r2SCAN+D3(BJ)-ATM run on monoclinic indium tantalate, substitutional Ca impurity at the In site (Ca_In), 1 of 4 replaced finished: computed widest DOS gap near the Fermi level EF = 4.287 eV, computed energy gap between occupied and unoccupied states = 0.000 eV
LDA run on Si4C3Ge [Pmm2] finished: density of electronic states g(E) within roughly 0.4 eV on either side of the Fermi level = 0.104 states/eV per atom
HSE06 run on CdSn3Se4 [R-3m], (10-10) surface, 4.8 Å film finished: computed direct gap Eg,dir = 0.802 eV
PBEsol run on ScPd, slab cut parallel to the (110) plane, thickness ≈ 9 Å finished: computed bandgap energy = 0.00 eV
HISS run on ScHf4Zn5 [P4/mmm], (1 1 0) surface, 9.2 Å slab (remark: doubtful: it includes the strain energy of another functional's geometry) finished: surface formation energy = 1.89 J m⁻²
r²SCAN run on tetragonal strontium titanate, substitutional Lu impurity at the Sr site (Lu_Sr), 1 of 8 replaced (remark: doubtful) finished: net spin magnetisation per cell = 0.398 μB, highest spin moment of any atom = 0.042 μB
HSE06 run on InAl4P4As [Imm2], neutral Al vacancy (site 2 of 4), 30-atom cell, from the pure elements (remark: doubtful: it includes the strain energy of another functional's geometry) finished: defect formation energy = 5.22 eV
PBEsol+SOC run on Rb2CrH5 [P4/mmm] (remark: not the ground state) finished: highest spin moment of any atom = 2.878 μB, largest absolute orbital contribution to an atom's magnetic moment = 0.016 μB
HSEsol run on Sc2BiSbTe6 [Cm], sheet, 1 layer finished: computed direct gap Eg,dir = 1.618 eV
PBEsol run on Fe4Si7Ge [Imm2] finished: cell volume per atom = 14.6 Å^3/atom
rVV10 run on PNF2 [Cmc21] finished: E_f = -1.74 eV per atom
HSE06 run on Rb2CaZn2S4 [C2/m] finished: cell volume per atom = 25.5 Å^3/atom
r²SCAN run on PtAu [Cmmm], (1 0 0) surface, 8.3 Å slab finished: computed bandgap energy = 0.00 eV; vs measured: bulk Au0.5Pt0.5 (alloy): band gap = 0 eV (metallic, no gap)
r²SCAN run on AgCu2 [Cm], substitutional Zn impurity at the Cu site (Zn_Cu) (site 3 of 6), 1 of 24 replaced finished: a-axis lattice constant = 3.928 angstrom, lattice parameter b = 3.939 angstrom, unit-cell parameter c = 15.80 angstrom, average distance from the dopant site to its 13 nearest neighbors = 2.701 angstrom, change in cell volume per atom = 0.455 %
GAM run on In3AlN4 [P3m1], substitutional Sn impurity at the Al site (Sn_Al) (site 2 of 2), 25% Sn doping (remark: doubtful) finished: net spin magnetisation per cell = 0.110 μB, highest spin moment of any atom = 0.031 μB
PET-OMat-S (machine-learned potential) run on Zr3RhCo2Ga3 [P-62m], (10-10) surface, 18.0 Å slab finished: surface formation energy = 1.89 J m⁻²
r²SCAN run on pyrite-type lead dioxide, substitutional Mg impurity at the Pb site (Mg_Pb), 25% Mg doping finished: net spin magnetisation per cell = 2 μB, highest spin moment of any atom = 0.340 μB
HSE12 run on YRhAl5 [P4/mmm], neutral Y on the Al site (Y_Al) (11-fold site), 56 atoms/cell (remark: doubtful) finished: density of electronic states g(E) within roughly 0.4 eV on either side of the Fermi level = 0.202 states/eV per atom
r2SCAN+rVV10 run on Hf2TiCu4Si4 [C2/m] finished: density of electronic states g(E) within roughly 0.4 eV on either side of the Fermi level = 0.411 states/eV per atom
PBEsol+DMFT run on HfTiGa4Al6 [I-42m] finished: largest lasting magnetic moment of any d shell in the paramagnetic regime = 0.108 μB, largest instantaneous d-shell moment m_inst = 1.653 μB, ratio of the quasiparticle effective mass to the band mass = 1.041
PBEsol run on hexagonal BaFeO3, substitutional Pb impurity at the Fe site (Pb_Fe) (site 2 of 2), 1 of 6 replaced finished: density of electronic states g(E) within roughly 0.4 eV on either side of the Fermi level = 0.290 states/eV per atom, spin polarization P close to the Fermi level = -48.14 %, net spin magnetisation per cell = 15.98 μB, highest spin moment of any atom = 3.400 μB
HSE06 run on HfZr2NbZn8 [Cm], neutral vacant Zn site (Va_Zn) (site 3 of 4), 36-atom host supercell, chemical potentials taken from the elemental phases (remark: doubtful: it includes the strain energy of another functional's geometry) finished: defect formation energy = 2.05 eV
HSE06 run on Ca2PtO4 [Pbam], neutral Pt on the Ca site (Pt_Ca), 28 atoms/cell finished: computed widest DOS gap near the Fermi level EF = 2.335 eV, computed energy gap between occupied and unoccupied states = 2.335 eV
r2SCAN+D3(BJ) run on Sr2CuO2Cl2 [I4/mmm], neutral Sr vacancy, 35-atom cell, from the pure elements finished: defect formation energy = 7.49 eV